First-principles data

Q: What does PBEsol+DMFT give for Fe2Rh8PtAuGa4 in I4/mmm, No. 139?
A: The largest lasting moment of a d shell in the paramagnet is 2.769 μB and the largest instantaneous moment of a d shell is 2.948 μB.

Task: estimate the optB88-vdW result for a neutral Al-on-Ca antisite (next to 12 Al, 1 Ca and 3 Y) in Ca3YAl8 in P3m1, No. 156 (cell size N_atoms = 36).
Answer: density of states within about 0.4 eV of the Fermi level 0.539 states/eV per atom

Task: estimate the r²SCAN+SOC result for americium(II) iodide in P21/c, No. 14.
Answer: largest spin moment on one atom 6.751 μB and largest orbital moment on one atom, in size 0.028 μB

Task: estimate the vdW-DF-cx result for LaCoBC in P4/nmm, No. 129.
Answer: net moment 0.09 μB/atom

Task: estimate the PBEsol result for the (110) surface of Hf2Nb2Zn in I4/mmm (7.0 Å film).
Answer: surface energy 2.05 J/m2

Q: What does PBEsol give for a Pb substitutional on Y in YAlN2 in Pna21, No. 33 (sublattice concentration 1/8)?
A: The substitution energy is 5.07 eV.

Task: estimate the AM05 result for a (10-10) thin film of Sc2FeCo3 (around 8 Å in thickness, indices relative to the ordered structure's axes).
Answer: density of states within about 0.2 eV of the Fermi level 1.256 states/eV per atom, spin polarisation near the Fermi level -46.21 % and largest spin moment on one atom 2.010 μB

Q: What does PBEsol give for the (11-20) face of NiAgCu5 in R3m, No. 160 (6.5 Å slab)?
A: The net moment is 0.05 μB/atom.

Q: What does N12 give for a neutral La-on-Sr antisite (site 2 of 2) in NaSr2LaS4 in P2/m, No. 10 (vs. pure elements, 32 atoms/cell) (remark: doubtful: it includes the strain energy of another functional's geometry)?
A: The defect formation energy is -0.23 eV.

Q: What does MACE-MPA-0+D3(BJ) (machine-learned potential) give for scandium monoxide in R-3m, No. 166?
A: The energy of formation is -2.96 eV/atom.

Task: estimate the BEEF-vdW result for Co2Al3 in P-3m1, No. 164.
Answer: volume 13.7 Å³/atom

Q: What does PBEsol give for a neutral Ta-on-Cu antisite (site 2 of 2) in KCu2TaSe4 in Pm, No. 6 (vs. pure elements, 32 atoms/cell) (remark: doubtful: it relaxed to a cell whose proportions differ from the given one's by over 8%)?
A: The defect formation energy is 1.58 eV.

Task: estimate the r2SCAN result for an O substitutional on Cl in Cs2SeF2Cl4 in I4/mmm, No. 139 (sublattice concentration 1/16).
Answer: net spin moment of the cell 1 μB and largest spin moment on one atom 0.301 μB

Task: estimate the r2SCAN result for a neutral Ge monovacancy (next to 1 Ni and 6 Pt) in RuPt4NiGe4 in Amm2, No. 38 (vs. pure elements, 30 atoms/cell).
Answer: defect formation energy 2.22 eV

Task: estimate the r2SCAN result for MgCd3S3Te in Cm, No. 8.
Answer: lattice constant a 27.81 Å, lattice constant b 4.250 Å and lattice constant c 7.330 Å

Q: What does r2SCAN give for P substituting for C (next to 3 Mo and 3 Ta) in Ta2Mo5C3N4 in P-6m2 (8.33% P)?
A: The density of states within about 0.4 eV of the Fermi level is 0.403 states/eV per atom.

Task: estimate the HISS result for the (110) surface of RuPt8 in I4/mmm (5.9 Å film).
Answer: density of states within about 0.2 eV of the Fermi level 0.656 states/eV per atom

Q: What does SevenNet-l3i5 (machine-learned potential) give for Ni substituting for Pd in PdAg5 in Cmmm (1 in 6)?
A: The substitution energy is 1.11 eV.

Task: estimate the PET-MAD-S 1.6 (machine-learned potential) result for Nb substituting for Mo in β-MoGe2 in I4/mmm (1 in 9).
Answer: substitution energy -0.35 eV

Q: What does HISS give for a (001) thin film of Sr2SbBr (thickness ≈ 10 Å, indexed as {100} in the underlying cubic cell, As substituted for the outermost Sb)?
A: The calculated band gap is 1.89 eV.

Task: estimate the r2SCAN result for MoWB in P4/mbm, No. 127.
Answer: energy of formation -0.30 eV/atom

Q: What does TPSS give for a neutral O interstitial in KGeO6I in P312, No. 149 (vs. pure elements, 27 atoms/cell) (remark: doubtful: it includes the strain energy of another functional's geometry)?
A: The defect formation energy is 1.99 eV.

Task: estimate the rev-vdW-DF2 result for the (110) surface of Nb5W3 in P4/mmm (6.8 Å film) (remark: doubtful: it includes the strain energy of another functional's geometry).
Answer: surface energy 2.86 J/m2

Q: What does LDA give for the (10-10) surface of Ti6Pb2O in P-3m1 (15.4 Å film) (remark: doubtful: it includes the strain energy of another functional's geometry)?
A: The surface energy is 1.61 J/m2.

Task: estimate the PBEsol result for a Se substitutional on N in molybdenum dinitride in P-6m2, No. 187 (sublattice concentration 1/36).
Answer: substitution energy 5.16 eV

Task: estimate the r²SCAN+D3(BJ) result for Ta2Mo6Se15Cl in Cm.
Answer: lattice constant a 11.56 Å, lattice constant b 6.675 Å and lattice constant c 12.72 Å

Q: What does AM05 give for the (110) face of CsRbTe3 in Cmc21, No. 36 (20.5 Å slab)?
A: The electron affinity is 2.95 eV.

Task: estimate the PBEsol result for a (11-20) film of HgSnBi2 (about 9 Å thick ({110} on the underlying cubic axes), with Cd for the outermost Hg) (remark: doubtful).
Answer: density of states within about 0.2 eV of the Fermi level 0.592 states/eV per atom

Q: What does LDA give for Ti2Br4ICl in Pm?
A: The density of states within about 0.4 eV of the Fermi level is 1.008 states/eV per atom.

Task: estimate the vdW-DF2 result for BaSnGe in P2/c (remark: doubtful: it includes the strain energy of another functional's geometry).
Answer: energy of formation -0.51 eV/atom

Q: What does HSE06 give for the (001) face of VCr2Pt8 in Immm, No. 71 (5.8 Å slab)?
A: The net moment is 0.81 μB/atom.

Task: estimate the HSE06 result for a (101) thin film of Sc3PdGa2 (thickness ≈ 9 Å, indexed as {310} in the underlying cubic cell, Pb substituted for the outermost Ga).
Answer: calculated band gap 0.00 eV